crystal & space group & system & measured & functional & ΔEf [eV per atom] \\
\hline
triclinic Co-Pd compound Co₆Pd₅ & P-1 & no spin & - & r2SCAN & 0.49 \\
hexagonal Zr₃₆CrGe₁₇N₁₈ & P-6m2 & - & - & r2SCAN & -1.25 \\
LiMg32Pt16Sn15 & Fmm2 & - & - & r2SCAN & -0.60 \\
monoclinic Hg₆Cd₃₀O₃₂(PO₄) & Cm & no spin & - & r2SCAN & -1.07 \\
CdCN2 & R-3m & - & - & HSE06+D3 & 0.07 \\
tetragonal U-Fe-Ga compound UFeGa₅ & P4/mmm & - & - & r2SCAN & -0.31 \\
orthorhombic niobium molybdenum boride NbMo₃B₄ & Amm2 & - & - & r2SCAN & -0.60 \\
Ag24Mg7InF48 & P-1 & - & - & r2SCAN & -1.97 \\
WPd72Si23 & P1 & - & - & PBEsol & -0.61 \\
orthorhombic aluminum titanium ruthenium oxide Al₁₆Ti₇RuO₄₀ & Fmm2 & - & - & r2SCAN & -3.17 \\
AgPb15Te24 & P1 & - & - & r2SCAN+rVV10 & -0.29 \\
monoclinic Lu₃₁AlO₃₂(O₂)₁₆ & Cm & - & - & r2SCAN & -3.16 \\
GaSiSe3 & R-3 & - & - & r2SCAN+rVV10 & -0.52 \\
orthorhombic SrCu₂GeSe₄ & Ama2 & - & - & r2SCAN & -0.81 \\
tetragonal niobium nitride Nb₂₇N & I4/mmm & no spin & - & r2SCAN & -0.10 \\
ZnAlAsSe & I212121 & - & - & HSE06 & -0.71 \\
orthorhombic Sr₂GaGeP & Cmc2₁ & - & - & HSE06 & -0.73 \\
face-centered cubic neon & - & - & - & rev-vdW-DF2 & -0.03 \\
orthorhombic Ag₃SbS₄ & Pmn2₁ & - & - & HSEsol & -0.18 \\
triclinic manganese aluminum tin oxide MnAl₁₅Sn₈O₃₂ & P1 & - & - & r2SCAN & -2.61 \\
orthorhombic hafnium iron silicide HfFeSi & Pnma & no spin & - & r2SCAN & -0.63 \\
hexagonal manganese gallium silicide Mn₃Ga₉Si & P6₃/mmc & - & - & r2SCAN & -0.06 \\
tetragonal Zr-Nb-Pt compound Zr₂Nb₂Pt & I4/mmm & - & - & r2SCAN+rVV10 & -0.48 \\
V2Re & P-3m1 & - & - & r2SCAN & -0.37 \\
MgAgAs-type ScAuSn & - & - & - & r2SCANh & -0.88 \\
CuGa2AsSe2 & I-4m2 & - & - & HSE06+D3 & -0.52 \\
orthorhombic Gd(SeO₃)Cl & Pnma & - & - & r2SCAN & -2.19 \\
tetragonal V-Ni compound VNi & P4/mmm & - & - & r2SCAN & -0.18 \\
Magnéli phase V₅O₉ & - & - & formation enthalpy -3380.4 kJ/mol (298 K) & HSE06 & -2.65 \\
orthorhombic barium mercury selenide BaHgSe₂ & Pmc2₁ & - & - & r2SCAN+rVV10 & -1.36 \\
triclinic Ta₄₈Ge₁₆N & P1 & no spin & - & r2SCAN & -0.32 \\
rhombohedral Sc-Pt-Ga compound Sc₄Pt₃Ga & R-3m & - & - & r2SCAN & -1.15 \\